Computed values

[r²SCAN] Cd3BeSe4 [No. 215]: net magnetization = 0.0 μB/atom
[r²SCAN] MgSc2S3 [No. 71]: net magnetization = 0.0 μB/atom
[r²SCAN+rVV10] LuAP (LuAlO3): net magnetization = 0.0 μB/atom
[r²SCAN] W2P3 [No. 12]: net magnetization = 0.0 μB/atom
[r²SCAN] SrCd2In [Amm2]: net magnetization = 0.0 μB/atom
[r²SCAN+U] Ba2U2O7 [Imma] (remark: the magnetic order is undecided): net magnetization = 0.0 μB/atom
[r²SCAN] YSbO4 [No. 14]: net magnetization = 0.0 μB/atom
[r²SCAN] In7Pb2 [No. 162]: net magnetization = 0.0 μB/atom
[r²SCAN+rVV10] ZrAuGa [No. 187]: net magnetization = 0.0 μB/atom
[r²SCAN+U] NiGeO3 [No. 148]: net magnetization = 0.0 μB/atom
[PBE0] CaY2O4 [No. 62]: net magnetization = 0.0 μB/atom
[r²SCAN+rVV10] Cu2ZnGeTe4 [No. 121]: net magnetization = 0.0 μB/atom
[r²SCAN] Pd6Au3In [No. 11]: net magnetization = 0.0 μB/atom
[r²SCAN] Sc2IrO6 [No. 136]: net magnetization = 0.0 μB/atom
[r²SCAN] Ta3Zn3N [No. 227]: net magnetization = 0.0 μB/atom
[r²SCAN] Na2Te [No. 225]: net magnetization = 0.0 μB/atom
[r²SCAN] Sr4Pt3Ag [No. 25]: net magnetization = 0.0 μB/atom
[r²SCAN+rVV10] Ca2Bi10O17 [No. 1]: net magnetization = 0.0 μB/atom
[HSE06] Ta3O8 [No. 26] (remark: the magnetic order is undecided): net magnetization = 0.0 μB/atom
[r²SCAN+rVV10] CrReO4 [C2/m]: net magnetization = 0.0 μB/atom
[r²SCAN] LaNi3Ge2 [No. 194]: net magnetization = 0.0 μB/atom
[r²SCAN+rVV10] BaTi2O5 [No. 5]: net magnetization = 0.0 μB/atom
[r²SCAN+rVV10] A-type Nd2O3 (remark: 4f moments left out): net magnetization = 0.0 μB/atom
[r²SCAN] Ca11Au4In9 [No. 65]: net magnetization = 0.0 μB/atom